Simulation summary

CH3-terminated amorphous SiO2 (4.1 Si-CH3 nm⁻²), O atom (bonded to C and Al, and to Si of the surface) of intact adsorbed AlMe2(OiPr), at a coverage of 0.69/nm² by r2SCAN ΔSCF on r2SCAN+rVV10 geometries (remark: not checked against measurements; one small patch, and a learned potential made the glass) -> O 1s XPS chemical shift vs. the O atom bonded to C and Al in gas-phase dimethylaluminium isopropoxide (DMAI) 1.16 eV, initial-state part of the O 1s shift (relative to O bonded to C and Al in gaseous AlMe2(OiPr)) 2.03 eV, final-state (screening) part of the O 1s shift (relative to O bonded to C and Al in gaseous AlMe2(OiPr)) -0.87 eV
W(001)/Hf0.5Zr0.5O2 (orthorhombic)/W(001) + 6.0 O/nm², O atom (bonded to 1 Al at 1.82 Å, 1 W at 2.13 Å and 1 Zr at 2.18 Å; bonded to the added Al; 2.0 Å into the orthorhombic Hf0.5Zr0.5O2 from the electrode's outer plane that the polarization points towards) at Al on Zr's site (3.1 Å into the orthorhombic Hf0.5Zr0.5O2 from the electrode's outer plane that the polarization points towards) in a stack by r2SCAN ΔSCF (remark: atoms' shifts narrowly missed their lab check; one small model of the interface; the stack has a lower, rebuilt form; the shift's zero is unsure by a few tenths of an eV) -> core-level O 1s binding-energy shift (relative to the mean line 3 to 5.5 Å from the metal in the orthorhombic Hf0.5Zr0.5O2 without the defect) -0.64 eV
corundum (Al2O3), interstitial H complexed with the Al vacancy (H_i–V_Al), charge -2, atom: O with 1 H at 0.99 Å and 3 Al at 1.87 to 1.99 Å, 1.0 Å from the defect by r2SCAN ΔSCF (remark: such values missed their lab check) -> O 1s core-level shift relative to the perfect crystal 0.80 eV, initial-state component of the oxygen 1s XPS chemical shift, referenced to the defect-free host 0.45 eV, screening contribution to the O 1s binding-energy shift with respect to the pristine crystal 0.35 eV
a-SiO2-coated a-InGaZnO4 (model structure 2), O atom (bonded to 2 Si at 1.61 to 1.62 Å with an angle of 122°; 5.9 Å into the amorphous SiO2 from the interface) in a stack by r2SCAN ΔSCF on HSE06 geometries (remark: atoms' shifts narrowly missed their lab check; one small model of the interface; includes this model's interface dipole) -> O 1s chemical shift from the average binding energy in the bulk-like region of the amorphous InGaZnO4 1.67 eV
non-crystalline InGaZnO4 formed by cooling at 270 kelvin per picosecond, O atom (of a hydroxyl; neighbours Ga at 1.96 Å (which has 5 O), Ga at 1.99 Å (5 O); H at 0.982 Å; 0.98 Å from the defect) at interstitial H (charge -1; as a hydroxyl; nearest metals Ga at 2.6 Å, Zn at 2.6 Å, Ga at 2.7 Å, Zn at 2.7 Å and In at 3.0 Å) by LAK ΔSCF on r2SCAN geometries (remark: a learned potential made the glass; it may ionize in a larger cell; metals trap two of the electrons, and in HSE06 such forms are almost never as stable as charge +1; includes a lasting rearrangement of the glass; without the cell's charged background, about 0.2 eV higher per unit of positive charge) -> core-electron binding energy shift ΔCEBE of O 1s from the O mean in the defect-free film 1.04 eV
HfO2/SiO2 on Si(110), O atom (bonded to 2 Si at 1.64 Å with an angle of 129°; 3.0 Å from the defect's centre; 1.5 Å into the amorphous SiO2 from the Si/SiO2 interface at the channel's upper face) at a Si dangling bond (backed by three Si, a centre of the Pb family) (charge 0; spin moment 1 μB; 0.9 Å into the Si from the Si/SiO2 interface at the channel's upper face) in a stack by PBEsol ΔSCF on HSE06 geometries (remark: atoms' shifts narrowly missed their lab check; one small model of the interface; the mean of any spin-split line) -> defect-induced shift in the O 1s binding energy of the same atom 0.05 eV
amorphous InGaZnO_x (In/Ga/Zn molar ratio 2/3/1), O atom (of a hydroxyl; neighbours Ga at 1.90 Å (which has 4 O), Ga at 1.98 Å (3 O); H at 1.003 Å; 1.0 Å from the defect) at interstitial H (charge -1; as a hydroxyl; nearest metals Ga at 2.5 Å, Ga at 2.7 Å, In at 2.8 Å, In at 3.0 Å and Ga at 3.2 Å) by HSE06 ΔSCF on r2SCAN geometries (remark: a learned potential made the glass; it may ionize in a larger cell; metals trap two of the electrons, and in HSE06 such forms are almost never as stable as charge +1; without the cell's charged background, about 0.2 eV higher per unit of positive charge) -> core-electron binding energy shift ΔCEBE of O 1s from the O mean in the defect-free film 0.70 eV
hydroxylated (-111) surface of monoclinic HfO2 with 2.3 terminal and 2.3 bridging OH groups per nm², O atom (in C8H8O2Ru; bonded to C) of the adsorbed product of the step Ru(chd)(CO)3 → Ru(chd)(CO)2* + CO (chd = 1,3-cyclohexadiene), at a coverage of 0.76/nm² by r2SCAN ΔSCF on r2SCAN+rVV10 geometries (remark: not checked against measurements; the product may have lower forms) -> core-level O 1s binding-energy shift (relative to O bonded to C in gaseous Ru(chd)(CO)3) -1.05 eV, initial-state part of the O 1s shift (relative to O bonded to C in gaseous Ru(chd)(CO)3) -0.15 eV, final-state (screening) part of the O 1s shift (relative to O bonded to C in gaseous Ru(chd)(CO)3) -0.90 eV
bilayer of a-Al2O3 on top of a-InGaZn4O7, O atom (bonded to 1 H at 0.97 Å, 1 Al at 1.88 Å and 1 Zn at 1.92 Å; bonded to the added H; 0.3 Å into the amorphous Al2O3 from the interface) at an O vacancy with added 2 H (charge +4; 0.3 Å into the amorphous InGaZn4O7 from the interface) in a stack by HSE06 ΔSCF (remark: atoms' shifts narrowly missed their lab check; one small model of the interface; includes a wider rearrangement of the stack; atoms move off their sites; the passivant doesn't stay bonded at the defect; includes this model's interface dipole) -> O 1s core-level shift with respect to the mean binding energy in the interior of a-InGaZn4O7 without the defect 3.03 eV
Hf1 O4 Zr1 (Pc), interstitial N (N_i), polar orthorhombic phase, Hf and Zr in alternate (001) planes, charge +1, atom: O with 1 N at 1.41 Å, 2 Zr at 2.13 to 2.26 Å and 1 Hf at 2.62 Å, 1.4 Å from the defect by HSE06 ΔSCF on r2SCAN geometries (remark: such values missed their lab check) -> O 1s core-level shift relative to the same site in the perfect crystal 2.39 eV, O 1s XPS chemical shift vs. the mean of all oxygen sites in the defect-free crystal 2.15 eV
bilayer of a-HfO2 on top of a-SiO2, O atom (bonded to 1 Si at 1.63 Å and 1 Ti at 1.78 Å with an angle of 170°; bonded to the added Ti; 0.6 Å into the amorphous SiO2 from the interface) at Ti on Hf's site (charge 0; 0.4 Å into the amorphous HfO2 from the interface) in a stack by HSE06 ΔSCF (remark: atoms' shifts narrowly missed their lab check; one small model of the interface) -> defect-induced shift in the O 1s binding energy of the same atom -0.27 eV
bare Rh(111), O atom (bonded to Ru, and to 3 Rh of the surface) of intact adsorbed RuO4, coverage 1.01 per nm² by r2SCAN ΔSCF on r2SCAN+rVV10 geometries (remark: not checked against measurements; partly dissociated, with a bond stretched by over 18%; at best metastable, as a reacted form is lower) -> O 1s BE shift (after adding the work function of the surface without adsorbates, reference: O attached to Ru in RuO4 vapor) -4.48 eV, initial-state contribution to the O 1s core-level shift relative to O bonded to Ru in gas-phase RuO4, with the work function of the adsorbate-free surface added -0.88 eV, final-state effect on the O 1s core-electron binding energy shift from O bonded to Ru in gaseous RuO4, with energy scales aligned by adding the adsorbate-free surface's work function -3.60 eV
4H-SiC, interstitial O complexed with Al incorporated on the Si sublattice (O_i–Al_Si), 4H polytype, charge -1, on the Si site with 4 C at 1.88 to 1.89 Å, atom: O with 1 C at 1.42 Å, 1 Si at 1.60 Å and 1 Al at 2.20 Å, part of the defect by r2SCAN ΔSCF (remark: such values missed their lab check) -> O 1s binding energy minus that of oxygen substituting for carbon in charge state +2 -2.60 eV, O 1s initial-state CLS vs. O_C (q = +2) -3.40 eV, final-state relaxation contribution to the O 1s BE shift (reference: O on the C sublattice at charge +2) 0.80 eV
amorphous In-Ga oxide (In:Ga = 1:1), O atom (neighbours Ga at 1.86 Å (which has 3 O), Ga at 1.94 Å (5 O), In at 2.07 Å (7 O); 3.32 Å from the defect) at an O vacancy (charge 0; the missing O was bonded to 1 In and 2 Ga; nearest metals Ga at 1.6 Å, In at 1.6 Å, Ga at 2.7 Å, Ga at 3.0 Å and In at 3.2 Å) by HSE06 ΔSCF on r2SCAN geometries (remark: not checked against measurements; a learned potential made the glass) -> core-electron binding energy shift ΔCEBE of O 1s from the O mean in the defect-free film -0.94 eV
bare C54-TiSi2(001), O atom (bonded to H and C, and to Ti of the surface) of intact adsorbed EtOH, coverage 0.64 per nm² by RPBE ΔSCF on r2SCAN+rVV10 geometries (remark: not checked against measurements; the thin slab distorts; the surface is metastable, as it has a lower form) -> core-level O 1s binding-energy shift (relative to O bonded to H and C in gaseous EtOH, after adding the adsorbate-free surface's work function) -1.03 eV
bare NiAl(110), O atom (in CO; bonded to C) of reacted Cr(CO)6 (split into C5CrO5 (on Al and Ni) and CO (on Ni)), coverage 1.08 per nm² by RPBE ΔSCF on r2SCAN+rVV10 geometries (remark: not checked against measurements; other products may be lower) -> O 1s BE shift (after adding the work function of the surface without adsorbates, reference: O attached to C in Cr(CO)6 vapor) -2.79 eV
Al2O3 film on the In-terminated InP(001) substrate, O atom (bonded to 4 Al at 1.77 to 2.28 Å; 4.8 Å into the amorphous Al2O3 from the interface) in a stack by r2SCAN ΔSCF on HSE06 geometries (remark: atoms' shifts narrowly missed their lab check; one small model of the interface) -> O 1s chemical shift from the average binding energy in the bulk-like region of the amorphous Al2O3 -0.37 eV
amorphous InGaZnO_x (In/Ga/Zn molar ratio 3/1/2), O atom (neighbours Ga at 1.86 Å (which has 4 O), In at 2.11 Å (5 O), In at 2.22 Å (5 O); 3.56 Å from the defect) at an O vacancy holding one H (charge -1; as H on metal; the missing O was bonded to 4 In; nearest metals In at 1.9 Å, In at 2.0 Å, In at 2.3 Å, In at 2.3 Å and Ga at 3.5 Å) by r2SCAN ΔSCF (remark: not checked against measurements; a learned potential made the glass; metals trap two of the electrons, and in HSE06 such forms are almost never as stable as charge +1; without the cell's charged background, about 0.2 eV higher per unit of positive charge) -> core-electron binding energy shift ΔCEBE of O 1s from the O mean in the defect-free film -0.37 eV
amorphous SiO2 on β-Ga2O3(010), O atom (bonded to 3 Ga at 1.83 to 1.93 Å; 5.3 Å into the β-Ga2O3 from the interface) in a stack by HSE06 ΔSCF (remark: atoms' shifts narrowly missed their lab check; one small model of the interface) -> O 1s core-level shift relative to the mean binding energy inside the β-Ga2O3 0.11 eV
amorphous In-Ga-Zn oxide (In:Ga:Zn = 5:1:3), O atom (neighbours Ga at 1.85 Å (which has 4 O), Zn at 1.97 Å (4 O), In at 2.11 Å (5 O), Zn at 2.46 Å (3 O); 3.19 Å from the defect) at an O vacancy (charge 0; the missing O was bonded to 2 In and 2 Zn; nearest metals Zn at 1.7 Å, Zn at 1.8 Å, In at 2.4 Å, In at 2.7 Å and Zn at 2.7 Å) by LAK ΔSCF on r2SCAN geometries (remark: not checked against measurements; a learned potential made the glass) -> core-electron binding energy shift ΔCEBE of O 1s from the O mean in the defect-free film 0.31 eV
Al2O3-covered Al0.25Ga0.75N(0001), O atom (bonded to 3 Al at 1.78 to 2.00 Å; 6.4 Å from the defect's centre; 5.0 Å into the amorphous Al2O3 from the interface at the Ga face (0001) of Al0.25Ga0.75N) at an O vacancy (charge +1; spin moment 1 μB; 3.2 Å into the amorphous Al2O3 from the interface at the N face (000-1) of Al0.25Ga0.75N) in a stack by PBEsol ΔSCF on HSE06 geometries (remark: atoms' shifts narrowly missed their lab check; one small model of the interface; the glass has partly ordered; the mean of any spin-split line) -> defect-induced shift in the O 1s binding energy of the same atom 0.20 eV
amorphous InGaZnO_x (In/Ga/Zn molar ratio 5/1/6), O atom (neighbours Zn at 1.93 Å (which has 4 O), Zn at 2.10 Å (4 O), In at 2.13 Å (5 O), In at 2.42 Å (4 O); 3.05 Å from the defect) at an O vacancy holding one H (charge -1; as H on metal; the missing O was bonded to 2 In and 2 Zn; nearest metals In at 1.6 Å, In at 1.9 Å, In at 2.5 Å, Zn at 2.5 Å and Zn at 2.8 Å) by LAK ΔSCF on r2SCAN geometries (remark: not checked against measurements; a learned potential made the glass; it may ionize in a larger cell; metals trap two of the electrons, and in HSE06 such forms are almost never as stable as charge +1; includes a lasting rearrangement of the glass; without the cell's charged background, about 0.2 eV higher per unit of positive charge) -> core-electron binding energy shift ΔCEBE of O 1s from the O mean in the defect-free film -0.52 eV
amorphous In-Ga-O with In:Ga = 3:1, O atom (of a hydroxyl; neighbours In at 2.18 Å (which has 5 O), In at 2.25 Å (5 O), In at 2.29 Å (6 O); H at 1.007 Å; 1.01 Å from the defect) at interstitial H (charge +1; as a hydroxyl; nearest metals In at 2.5 Å, In at 2.7 Å, In at 2.7 Å, Ga at 2.8 Å and Ga at 2.9 Å) by r2SCAN ΔSCF (remark: a learned potential made the glass; includes a lasting rearrangement of the glass; without the cell's charged background, about 0.2 eV higher per unit of positive charge) -> core-electron binding energy shift ΔCEBE of O 1s from the O mean in the defect-free film 1.72 eV
HfO2/SiO2 on Si0.75Ge0.25(001) strained to Si, O atom (bonded to 2 Si at 1.65 to 1.66 Å with an angle of 139°; 2.6 Å from the defect's centre; 2.9 Å into the amorphous SiO2 from the Si0.75Ge0.25/SiO2 interface at the channel's upper face) at an O vacancy (charge 0; 2.2 Å into the amorphous SiO2 from the Si0.75Ge0.25/SiO2 interface at the channel's upper face) in a stack by r2SCAN ΔSCF on HSE06 geometries (remark: atoms' shifts narrowly missed their lab check; one small model of the interface; the alloy is an ordered stand-in) -> defect-induced shift in the O 1s binding energy of the same atom -0.40 eV